| formula | system | functional | remark | result |
|---|---|---|---|---|
| amorphous HfO2 with 6.7 OH per nm² | reaction [C6H6N]* + MoCl5 → Cl* + [C6H6N]MoCl4 at a full inhibitor layer of aniline (bound by aniline + OH* → C6H6N* + H2O; 4.2 per nm²), 1.19 nm² cell, gas at 10 Pa | transition-state theory on HSE06-D3(BJ)//r2SCAN+rVV10 | not checked against measurements; from a constrained structure, not a true saddle; one patch of a glass that a learned potential made; the adsorbed precursor is ionized, so this holds only at about one per cell; the separated products may be too high; with estimated vibrations | log10(net TOF / s⁻¹) at 250 °C, without competing reactions 0.0; log10(net TOF / s⁻¹) at 400 °C, without competing reactions -0.4; log10(net TOF / s⁻¹) at 550 °C, without competing reactions -0.6 |
| a-SiO₂ with an OH site density of 4.1 sites/nm² | reaction O-[C5H13O2Si]* + Ru(EtCp)2 → O-Ru(EtCp)* + [C5H13O2Si]EtCp (Ru(EtCp)2 = bis(ethylcyclopentadienyl)ruthenium) at a full inhibitor layer of trimethoxy(propyl)silane (bound by Si(nPr)(OMe)3 + H* → SiC5H13O2* + CH4O; 2.8 per nm²), less one molecule per cell,, supercell area 1.45 nm², p_gas = 10 Pa | transition-state theory on HSE06-D3(BJ)//r2SCAN+rVV10 | not checked against measurements; from a constrained structure, not a true saddle; one patch of a glass that a learned potential made; the final products' energy is unknown; the slab has a lower form; with estimated vibrations | log10(net TOF / s⁻¹) at 150 °C, without competing reactions -59.0; log10(net TOF / s⁻¹) at 250 °C, without competing reactions -48.4; log10(net TOF / s⁻¹) at 350 °C, without competing reactions -41.1 |